Computed values

HSE predicts that Li and In co-doped wurtzite ZnO (16.7% and 16.7% of cation sites, respectively) (stress-free, one quasi-random Zn32Li8In8O48 cell) (remark: not checked against measurements) has an ε11^S (static, ⊥ c) of 9.07 and an ε∥(0) for E ∥ c at fixed strain of 14.13.
r²SCAN+rVV10 gives Ca and Ge co-doped wurtzite AlN (12.5% and 12.5% of cation sites, respectively) (stress-free, one quasi-random Al36Ca6Ge6N48 cell) an ε11^S (static, ⊥ c) of 8.85 and an ε∥(0) for E ∥ c at fixed strain of 9.88.
GGA-PBEsol gives wurtzite GaN with Be on 25% of the cation sites and Sn on 25% of the cation sites (stress-free, one quasi-random Ga24Be12Sn12N48 cell) (remark: not checked against measurements) an ε11^S (static, ⊥ c) of 12.49 and an ε∥(0) for E ∥ c at fixed strain of 13.62.
LDA predicts that wurtzite GaN with Sc on 33.3% of the cation sites (stress-free, one quasi-random Ga32Sc16N48 cell) (remark: not checked against measurements) has an ε11^S (static, ⊥ c) of 10.95 and an ε∥(0) for E ∥ c at fixed strain of 13.53.
r²SCAN+rVV10 gives wurtzite GaN with P on 4.17% of the anion sites (stress-free, Ga48P2N46 cell) (remark: not checked against measurements) an ε11^S (static, ⊥ c) of 9.87 and an ε∥(0) for E ∥ c at fixed strain of 11.01.
HSE predicts that wurtzite Ga0.75Sc0.25N with Lu on 16.7% of the cation sites (stress-free, one quasi-random Ga28Sc12Lu8N48 cell) (remark: not checked against measurements) has an ε11^S (static, ⊥ c) of 10.48 and an ε∥(0) for E ∥ c at fixed strain of 14.05.
r²SCAN predicts that wurtzite AlN with Si on 8.33% of the cation sites and C on 8.33% of the anion sites (stress-free, one quasi-random Al44Si4C4N44 cell) has an ε11^S (static, ⊥ c) of 8.10 and an ε∥(0) for E ∥ c at fixed strain of 9.67.
r²SCAN predicts that wurtzite Al₀.₇₅Sc₀.₂₅N alloyed with Ga at 8.33% of the cation sites ((0001) film at -1% biaxial strain, one quasi-random Al32Sc12Ga4N48 cell) (remark: not checked against measurements) has an ε11^S (static, ⊥ c) of 9.10 and an ε∥(0) for E ∥ c at fixed strain of 11.47.
GGA-PBEsol predicts that Sr and Sn co-doped wurtzite GaN (4.17% and 4.17% of cation sites, respectively) (stress-free, one quasi-random Ga44Sr2Sn2N48 cell) (remark: not checked against measurements) has an ε11^S (static, ⊥ c) of 10.69 and an ε∥(0) for E ∥ c at fixed strain of 11.99.
r²SCAN predicts that Mg and Zr co-doped wurtzite AlN (8.33% and 8.33% of cation sites, respectively) ((0001) film at 0% biaxial strain, one quasi-random Al40Mg4Zr4N48 cell) (remark: not checked against measurements) has an ε11^S (static, ⊥ c) of 8.62 and an ε∥(0) for E ∥ c at fixed strain of 11.17.
r²SCAN gives wurtzite AlN with La on 16.7% of the cation sites, with the dopants filling adjacent basal planes in turn (stress-free, Al40La8N48 cell) an ε11^S (static, ⊥ c) of 12.14 and an ε∥(0) for E ∥ c at fixed strain of 12.69.
r²SCAN+rVV10 gives Al₀.₆₇Sc₀.₃₃N (wurtzite), Ge content 18.8% of cation sites, compensating cation vacancies 6.25% of cation sites (stress-free, one quasi-random Al20Sc16Ge9N48 cell) an ε11^S (static, ⊥ c) of 10.17 and an ε∥(0) for E ∥ c at fixed strain of 15.62.